First-principles data

Within rev-vdW-DF2, H₂ adsorbed on CH₂CHCH₂-precovered Ir(211) with 1.8 CH₂CHCH₂ per nm² (1.09 nm² surface supercell) (remark: it may split as it lands) is found to have a H-H bond length within the adsorbate of 0.75 Å.